DFT results

Task: estimate the HSE06 result for Na₂CsGd₃S₆ (space group C2/m, #12).
Answer: bulk modulus 43 GPa

Task: estimate the HSE12 result for HgCs₂F₅ (space group P4/mmm, #123).
Answer: bulk modulus 16 GPa

Task: estimate the MACE-MPA-0 (machine-learned potential) result for AgBa₂LiBr₆ (space group R3, #146).
Answer: bulk modulus 13 GPa

Task: estimate the SevenNet-l3i5 (machine-learned potential) result for Ge2Sn2S3Se (space group Cm).
Answer: bulk modulus 33 GPa

Q: What does PET-MAD-S 1.6+D3(BJ) (machine-learned potential) give for ordered Cd₀.₈Mg₀.₂Te (space group R3m, #160)?
A: The bulk modulus is 39 GPa.

Q: What does PBEsol give for GaBP₂ (space group P3m1, #156)?
A: The bulk modulus is 112 GPa.

Task: estimate the PET-MAD-S 1.6 (machine-learned potential) result for Zr2AgAl (space group P4/mmm).
Answer: bulk modulus 102 GPa

Q: What does PET-MAD-S 1.6 (machine-learned potential) give for Zr3Ge3Ta2C2 (space group Fmmm)?
A: The bulk modulus is 133 GPa.

Task: estimate the PET-OMat-S+D3(BJ) (machine-learned potential) result for ZnMgSiO₄ (space group Imma, #74).
Answer: bulk modulus 171 GPa

Task: estimate the MACE-MPA-0 (machine-learned potential) result for CoRuBaAs₂ (space group I4̄m2, #119).
Answer: bulk modulus 78 GPa

Q: What does PBEsol give for Pd₂Pt₄Mg₂B (space group I4/mmm, #139)?
A: The bulk modulus is 192 GPa.

Q: What does PET-OMAD-S (machine-learned potential) give for RbNa2Sc3S6 (space group Cm)?
A: The bulk modulus is 51 GPa.